the reaction CH3CH(CH3)OH* → CH3CH(CH3)O* + H* on Ir(111) precovered with 2.9 CH2CHCH2 per nm², 1.03 nm² cell by optB88-vdW//rev-vdW-DF2 (remark: the same calculation in rev-vdW-DF2 missed its lab check on clean surfaces' barriers) -> change in transition-state energy from the clean surface, with both energies relative to the gas 0.12 eV
decomposition of surface-bound CH₃CH₂I to surface-bound CH₃CHI and H on Ru(0001) with 5.9 coadsorbed CH₃ per nm², 1.02 nm² cell by RPBE//rev-vdW-DF2 (remark: the barrier may be too high, as the path starts above the reactants' lowest state; the clean surface's value is doubtful) -> change in transition-state energy from the clean surface, with both energies relative to the gas 1.53 eV
the reaction Rh(acac)3* → Rh(CH3C(O)CHC(CH2)O)(acac)2* + H* on Rh(111) precovered with 15.9 Zn per nm², 1.57 nm² cell, acac: acetylacetonate by r²SCAN+rVV10//rev-vdW-DF2 (remark: the same calculation in rev-vdW-DF2 missed its lab check on clean surfaces' barriers; the slab's lower magnetic state isn't used; it binds differently on the clean surface) -> change in transition-state energy from the clean surface, with both energies relative to the gas 3.83 eV
decomposition of OH* to H* and O* on the (110) surface of Mo₃Si, Si-terminated and precovered with 11.8 O per nm², 1.35 nm² cell by rev-vdW-DF2 (remark: this method missed its lab check on clean surfaces' barriers; the layer has a lower arrangement that the search missed; the surface itself rearranges; the layer rearranges into a higher form than its reference, and a lower one may exist) -> change in transition-state energy from the clean surface, with both energies relative to the gas -0.05 eV
dissociation of adsorbed CH₃OH to adsorbed CH₃ and OH on the Mo(110) surface with N(CH₃)₂ preadsorbed at a coverage of 4.5 nm⁻², 1.12 nm² cell by optB88-vdW//rev-vdW-DF2 (remark: the same calculation in rev-vdW-DF2 missed its lab check on clean surfaces' barriers; the layer rearranges into a higher form than its reference, and a lower one may exist; only an estimate, as no saddle converged; it binds differently on the clean surface) -> change in transition-state energy from the clean surface, with both energies relative to the gas 0.28 eV
reaction Ni(tmeda)Cl2* + H* → Ni(tmeda)Cl* + HCl* on Ni/Si-terminated NiSi(111) precovered with 2.6 H per nm², 1.54 nm² cell, tmeda: tetramethylethylenediamine by rev-vdW-DF2 (remark: this method missed its lab check on clean surfaces' barriers; it binds differently on the clean surface; the clean surface's cell may differ in width; the clean surface's value is doubtful) -> change in transition-state energy from the clean surface, with both energies relative to the gas 1.01 eV
SiHCl₃* → SiHCl₂* + Cl* step on Co/Si-terminated CoSi(100) carrying 1.3 preadsorbed N,N'-diisopropylacetamidinate (iPr-amd) ligands per nm², 1.56 nm² cell, iPr-amd: N,N'-diisopropylacetamidinate by RPBE//rev-vdW-DF2 (remark: the saddle is mainly another motion than the bond's breaking; it binds differently on the clean surface; the clean surface's cell may differ in width) -> change in transition-state energy from the clean surface, with both energies relative to the gas 1.18 eV